Computed values

Task: estimate the r2SCAN+rVV10 result for the reaction AsH3(g) → AsH2* + H* (dissociative adsorption; AsH2 goes to the In atom and H to the Sb atom) at two bonded surface atoms (bare In and bare Sb) on adsorbate-free InSb(110) (cell cross-section 1.80 nm² parallel to the surface).
Answer: As-In internuclear distance across the new bond in the optimized product structure 2.63 Å and H-Sb internuclear distance across the new bond in the optimized product structure 1.75 Å